crystal & symmetry & system & theory & remark & electron effective mass m* [m0] \\
\hline
monoclinic Cd3Ga2SnO8 & Cm & biaxial ε∥ = +1%, (100) plane & DFT (PBE) & - & 0.13 \\
rhombohedral Mg3Zn4O7 & R3m & R3m configuration, 29% heteroatomic pairs & DFT (PBE) & - & 0.24 \\
triclinic SnGeSi2O8 & P1 & - & DFT (PBEsol) & - & 0.62 \\
BaCaZr2O6 & P4/mmm & on the lattice of SrCaZr2O6 & r2SCAN meta-GGA & - & 0.51 \\
orthorhombic BaSr2Ti3O9 & Cmmm & - & DFT (PBEsol) & - & 0.55 \\
tetragonal ordered In0.75Ga0.25Te & I422 & ε_biax = +4.5% in the (001) plane, all other strains zero & DFT (PBEsol) & - & 0.31 \\
cubic Sr2HfSnO6 & Fm-3m & at 4.5 GPa & optB88-vdW & - & 0.36 \\
tetragonal BiCuSeO & P4/nmm & - & DFT-LDA & doubtful: the gap is so narrow that the bands may be inverted & 0.13 \\
Sc2TaNbO8 & P2 & - & mBJ & - & 2.04 \\
monoclinic Mg3Hg3Se5S & Cm & biaxial ε∥ = +1.5%, (001) plane & DFT (PBE) & doubtful: the gap is so narrow that the bands may be inverted & 0.04 \\
orthorhombic LiLa4AuO8 & Cmmm & - & DFT-LDA & - & 0.54 \\
orthorhombic Zn3STe2 & C222 & biaxial ε∥ = +1.2%, (001) plane & DFT (PBEsol) & - & 0.11 \\